| Crystal | Symmetry | System | Method | Remark | Result |
|---|---|---|---|---|---|
| an adlayer of HCOO on Mo(111) | - | 1.2 nm² cell | rev-vdW-DF2 | - | mean energy of formation per adspecies at a surface density of 0.8 nm⁻², relative to H2O(g), CH4(g) and H2(g) -0.25 eV; mean energy of formation per adspecies at a surface density of 2.5 nm⁻², relative to H2O(g), CH4(g) and H2(g) -0.32 eV; mean energy of formation per adspecies at a surface density of 5.0 nm⁻², relative to H2O(g), CH4(g) and H2(g) -0.31 eV; mean energy of formation per adspecies at a surface density of 5.8 nm⁻², relative to H2O(g), CH4(g) and H2(g) -0.26 eV; mean energy of formation per adspecies at a surface density of 7.5 nm⁻², relative to H2O(g), CH4(g) and H2(g) 0.08 eV; mean energy of formation per adspecies at a surface density of 8.3 nm⁻², relative to H2O(g), CH4(g) and H2(g) 0.34 eV |
| 4H-SiC | - | Ag-for-Si substitution, at a hexagonal (h) Si lattice site, total spin moment 3 μB in the 0 charge state and 2 μB in the -1 charge state | DD-r2SCAN | the spin is unsure; from an extrapolated curve; such barriers missed their lab check, and real ones can be far lower | classical thermal barrier for electron capture from the 1D configuration-coordinate model, starting charge state 0 2.12 eV |
| Rh(211): N2H4* → 2 NH2* | - | - | RPBE//rev-vdW-DF2 | - | reaction barrier measured from the adsorbed reactant 0.26 eV; E_TS − E(gas-phase reactant) -0.67 eV |
| one Ti atom on free-standing graphene with a single C vacancy | - | where it lands | r2SCAN+rVV10 | this method missed its lab check | vertical distance from the sheet midplane 1.35 Å |
| W3NiB3 | Cmcm | r2SCAN-optimized geometry with lattice parameters a < b < c | HSE06 | - | product of bulk resistivity and electron mean free path for current along a, with constant mean free path 16.7 ×10⁻¹⁶ Ω m²; resistivity–mean free path product for transport along b, constant-λ approximation 13.2 ×10⁻¹⁶ Ω m²; ρλ along the c axis at constant λ 15.2 ×10⁻¹⁶ Ω m²; ρ_0λ from the directionally averaged conductivity in the constant-mean-free-path approximation 14.9 ×10⁻¹⁶ Ω m² |
| Pt(MeCp)Me3 adsorbed on hydroxylated α-Al2O3(0001), with 15.3 bridging OH per nm² | - | coverage 0.73 per nm², intact | ωB97M-V//r2SCAN+rVV10 | not checked against measurements | electronic adsorption energy ΔE_ads, exothermic negative -0.84 eV |
| Ir | Fm-3m | Ti-O pair (Ti on Ir's site and O off-centre on a vacant Ir site), 108-site supercell, 2.81 Å apart, on lattice sites 2.72 Å apart, sharing 1 host neighbour, O beside 3 Ir | r2SCAN | this method missed its lab check on indium's pairs in Cu and Ag; may include binding to the vacancy beside O; the interaction reaches far, so further shells and periodic images may matter | binding energy E_b (positive values indicate an attractive interaction) -0.071 eV |
| gaseous AlI3 | - | - | HSE06-D3(BJ)//r2SCAN+rVV10 | only r2SCAN+rVV10 has a lab check's verdict | dimerisation energy per dimer, negative if bound -1.30 eV |
| amorphous SiO2 capacitor with TiN(001) electrodes and 1.7 excess O atoms per nm² | - | model's only N atom bonded to four Ti and one Si in the electrode in a stack | PBEsol on r2SCAN geometries | atoms' shifts narrowly missed their lab check; one small model of the interface | N 1s binding-energy shift in the initial-state approximation with respect to the mean peak position in the electrode interior -0.59 eV |
| SiH2N(C(CH3)(NCH3))(CH3)* → Me-amd* + SiH2* on the Ni(111) surface | - | Me-amd: N,N'-dimethylacetamidinate | r2SCAN+rVV10//rev-vdW-DF2 | the same calculation in rev-vdW-DF2 missed its lab check | reaction barrier measured from the adsorbed reactant 0.35 eV |
| amorphous indium gallium zinc oxide with an atomic ratio of In:Ga:Zn = 4:1:1 | - | O atom (bonded to 2 In and 1 Zn; 3.77 Å from the defect) at interstitial H (charge -1; as a hydroxyl; nearest metals In at 2.4 Å, In at 2.4 Å, In at 2.5 Å, In at 2.9 Å and Ga at 3.0 Å) | r2SCAN | not checked against measurements; a learned potential made the glass; metals trap two of the electrons, and in HSE06 such forms are almost never as stable as charge +1; includes a lasting rearrangement of the glass; without the cell's charged background, about 0.2 eV higher per unit of positive charge; with the core hole its sign may differ | ΔE_B(O 1s, initial state) with respect to the pristine-film O average -0.61 eV; initial-state O 1s core-level shift (CLS) from the same atom's binding energy in the pristine structure -0.01 eV |
| Cl at an interstitial site in amorphous InGaZnO4 formed by cooling at 270 K/ps | - | site where the -1 charge state is a chloride anion, Cl coordinated to three Zn atoms at 2.27, 2.31 and 2.80 Å, E_F at the conduction band edge, with respect to 1/2 Cl2 | HSE06 (relaxed in HSE06) | a learned potential made the glass; not checked against measurements; one site in one model | defect formation energy, q = -1 -0.95 eV |
| isolated neutral Y–In atom pair | - | positive sign corresponds to δ+ on In, lowest electronic state obtained | scalar-relativistic r2SCAN | - | dipole moment function μ(R) at R = 0.7 Å -4.27 D; dipole moment function μ(R) at R = 0.8 Å -5.09 D; dipole moment function μ(R) at R = 0.9 Å -5.48 D; dipole moment function μ(R) at R = 1 Å -6.06 D; dipole moment function μ(R) at R = 1.1 Å -6.58 D; dipole moment function μ(R) at R = 1.2 Å -6.84 D |
| gaseous AsMe3 | - | name: trimethylarsine | binary-encounter-Bethe (BEB) theory on Hartree-Fock orbitals with an ωB97M-V threshold | not checked against measurements | k_ion (Maxwellian electrons, k_BT = 2 eV) 5e-16 m³/s; k_ion (Maxwellian electrons, k_BT = 3 eV) 3.4e-15 m³/s; k_ion (Maxwellian electrons, k_BT = 5 eV) 2e-14 m³/s; k_ion (Maxwellian electrons, k_BT = 10 eV) 9.6e-14 m³/s |
| gaseous BH2(NEtMe) | - | name: (ethylmethylamino)borane | ωB97M-V//ωB97X-D3(BJ) | - | first vertical ionization energy 9.48 eV |
| amorphous indium gallium zinc oxide with an atomic ratio of In:Ga:Zn = 2:1:2 | - | O atom (bonded to 3 In; 3.23 Å from the defect) at an O vacancy holding one H (charge -1; as H on metal; the missing O was bonded to 2 In, 1 Ga and 1 Zn; nearest metals Zn at 1.9 Å, In at 2.0 Å, In at 2.5 Å, Ga at 2.6 Å and Zn at 3.2 Å) | HSE06 on r2SCAN geometries | such values missed their lab check; a learned potential made the glass; metals trap two of the electrons, and in HSE06 such forms are almost never as stable as charge +1 | ¹⁷O QCC (C_Q) 5.53 MHz |